DFT results

| Compound | Symmetry | Case | Theory | Remark | Formation enthalpy [eV atom⁻¹] | experiment |
|---|---|---|---|---|---|---|
| cubic RbMgF3 | - | - | DFT-LDA | - | -3.8 | - |
| CsNa2FeO3 | Pmmn | - | PBE+U | - | -1.5 | - |
| In3Al2AsSb4 | R3m, #160 | - | PET-MAD-S 1.6 (machine-learned potential) | - | -0.2 | - |
| Dy2V10Fe3 | P4/mbm, #127 | - | DFT (PBE) | - | 0.4 | - |
| Mn6RuPtN2 | P4/mmm, #123 | - | MACE-MPA-0 (machine-learned potential) | - | -0.3 | - |
| Ni2GaSb | Pmn21, #31 | - | vdW-DF-cx | doubtful: it includes the strain energy of another functional's geometry | -0.2 | - |
| MnNiSeTe | P3m1, #156 | - | DFT (PBE) | - | -0.2 | - |
| CdSnP2 | R3m, #160 | - | DFT (PBEsol) | - | 0.0 | CdSnP2 (I-42d): formation enthalpy -89.8 kJ/mol |
| InGaAlAs3 | P3m1 | - | DFT (PBE) | - | -0.3 | - |
| KSrZrBiO6 | F-43m, #216 | - | DFT (PBEsol) | doubtful: it includes the strain energy of another functional's geometry | -2.3 | - |
| YScSi2O7 | C2/c, #15 | C2 order with 33% unlike pairs | SCAN | doubtful: it includes the strain energy of another functional's geometry | -3.5 | - |
| In4PAs3 | P3m1 | - | r2SCAN meta-GGA | doubtful: it includes the strain energy of another functional's geometry | -0.4 | - |
| K2AgGaCl6 | Fm-3m, #225 | - | PBE+D4 | doubtful: it includes the strain energy of another functional's geometry | -1.4 | - |
| LiFeMnO4 | Imma, #74 | - | WC | doubtful: it includes the strain energy of another functional's geometry | -1.6 | - |
| LaY3Pt4Bi4 | Cm, #8 | - | DFT (PBEsol) | - | -1.0 | - |
| AlWCO | P3m1, #156 | - | WC | doubtful: it includes the strain energy of another functional's geometry | -0.7 | - |